With r2SCAN meta-GGA, we obtain for trigonal MnSi$_{2}$Ta$_{3}$V$_{6}$ [P3m1, No. 156] a magnetic moment of 0.00 μB/atom.
Calculations on TiCrMnC [P4/nmm] with r2SCAN meta-GGA (remark: the magnetic order is undecided) yield a magnetic moment of 0.00 μB/atom.
With r²SCAN+rVV10, we obtain for triclinic GeS$_{7}$Sb$_{2}$ [P1, No. 1] a magnetic moment of 0.00 μB/atom.
With r2SCAN meta-GGA, we obtain for hexagonal CsH$_{6}$IrMn [P6$_{3}$22, No. 182] a magnetic moment of 0.00 μB/atom.
With r2SCAN meta-GGA, we obtain for orthorhombic Ca$_{2}$MgP$_{2}$ [Cmc2$_{1}$, No. 36] a magnetic moment of 0.00 μB/atom.
Calculations on CaCu5-type YCu5 [P6/mmm] with r2SCAN meta-GGA yield a magnetic moment of 0.00 μB/atom.
Calculations on delafossite silver chromium dioxide with r²SCAN+U yield a magnetic moment of 0.00 μB/atom.
With r2SCAN meta-GGA, we obtain for orthorhombic CrHfSn$_{2}$ [Cmmm, No. 65] a magnetic moment of 0.00 μB/atom.